Calculated properties

When a 4-atom Mg cluster on α-cristobalite SiO2(101) with 2.4 OSiMe3 and 2.4 OH per nm² (lowest form found, unreacted with the surface) is calculated with rev-vdW-DF2 (remark: the same calculation in r2SCAN+rVV10 missed its lab check; includes a change of depth between the clusters), the binding energy relative to separate adsorbed clusters of 2 and 2 atoms (positive if bound) is 0.65 eV.

When Sb_4 adsorbed on the (2×2) O(hcp)/Ru(0001) surface at 0.25 ML O coverage (lowest total energy among the structures sampled, no cluster-surface reaction) is calculated with r2SCAN+rVV10 (remark: this method missed its lab check; rests on an intact structure that is metastable against reacting with the surface; the slab's magnetism may be an artefact), the binding energy relative to separate adsorbed clusters of 2 and 2 atoms (positive if bound) is -0.40 eV.